According to r2SCAN on r2SCAN+rVV10 geometries, a surface C atom (bonded to 3 H, and to F of the adsorbate; 2.5 Å above the adsorbate-free surface's top heavy atom) beside reacted ClF3 (split into ClF (with no bond to the surface), CH3F (with CH3 from the slab, with no bond to the surface) and F (on Si)) on Si(111) with CH3 chemisorbed on all top-layer Si atoms, one per atom (coverage 0.87 per nm²) (remark: other products may be lower) has an initial-state Bader charge of C (no core hole) of 0.47 e and a QTAIM charge of C in the presence of the core hole, including the hole's charge of -0.47 e.